When tetragonal Rh4PdAl5 [P4/mmm] is calculated with PBEsol, the formation energy is -1.0 eV per atom.

When cubic Zr3Zn3N [Fd-3m] is calculated with LDA (remark: doubtful: it includes the strain energy of another functional's geometry), the formation energy is -0.9 eV per atom.